TM run on orthorhombic CsUZrTe5 (Pmma, #51), +1.5% [001]/[010] shear strain (remark: doubtful) finished: magnetic moment = 0.2 μB/atom
MVS run on cubic CuCr5Se8 (F-43m, #216) finished: magnetic moment = 1.1 μB/atom
M06-SX run on Zn2CrSe4 (P-42m) finished: magnetic moment = 0.3 μB/atom
DFT-r2SCAN run on tetragonal V5Ru4Pt (P4/mmm, #123) finished: magnetic moment = 0.6 μB/atom
DFT-HSE06 run on tetragonal Sc5Co4Si (P4/mmm, #123) finished: magnetic moment = 0.2 μB/atom
DFT-HSE06 run on tetragonal CrPt2In (P4/mmm, #123), under biaxial strain of +2.4% in the (001) plane, other dimensions fixed (remark: doubtful: the run may have ended in a false, metastable or unconverged electronic or spin state) finished: magnetic moment = 0.0 μB/atom
GAM run on monoclinic RhMn3Ag2 (Pm, #6) finished: magnetic moment = 0.7 μB/atom
rev-vdW-DF2 run on tetragonal C12H36Br2P4Tc (I-42m, #121), pressure: 1 GPa finished: magnetic moment = 0.0 μB/atom
DFT (LDA) run on tetragonal FeCo6Sb (P4/mmm, #123) finished: magnetic moment = 1.0 μB/atom
DFT-HSE06 run on Mn5Fe2Co7 (P4/mmm) (remark: doubtful: the cell isn't fully relaxed) finished: magnetic moment = 2.6 μB/atom
DFT-PBEsol run on tetragonal Mn3CoNi4 (P4/mmm, #123), (001) in-plane biaxial strain of +3% finished: magnetic moment = 1.1 μB/atom
DFT-PBEsol run on cubic Ta2CrFe (Pm-3m, #221) (remark: doubtful) finished: magnetic moment = 0.0 μB/atom
DFT-PBEsol run on hexagonal Nb2Fe3Co (P63/mmc, #194) finished: magnetic moment = 0.4 μB/atom
PBEsol+SOC run on orthorhombic LiUFe4Sb4 (Cmmm, #65) finished: magnetic moment = 1.1 μB/atom
OFR2 run on hexagonal DyFe3B2 (P6/mmm, #191) finished: magnetic moment = 1.3 μB/atom
DFT-PBEsol run on Ta3Co3Cu4 (P3m1) finished: magnetic moment = 0.5 μB/atom
rev-vdW-DF2+SOC run on MnFeGe (Pmmn), at 4 GPa finished: magnetic moment = 1.6 μB/atom
DFT-PBEsol run on trigonal CoIr3Ge2 (P3m1, #156) finished: magnetic moment = 0.2 μB/atom
DFT-r2SCAN run on tetragonal Co5PtCu (I4mm, #107) finished: magnetic moment = 1.4 μB/atom
DFT-r2SCAN run on cubic Fe6Ga2N (Fm-3m, #225) finished: magnetic moment = 1.6 μB/atom
DFT-PBEsol run on tetragonal VFeCoGa (P4/nmm, #129) finished: magnetic moment = 0.2 μB/atom
DFT-HSE06 run on Fe5Ga (P4/mmm) finished: magnetic moment = 2.3 μB/atom
DFT-r2SCAN run on tetragonal Ag2FeCuP2O8 (P-4, #81) finished: magnetic moment = 0.4 μB/atom
DFT-r2SCAN run on rhombohedral CoAgCu3 (R3m, #160), (0001) in-plane biaxial strain of -1% finished: magnetic moment = 0.4 μB/atom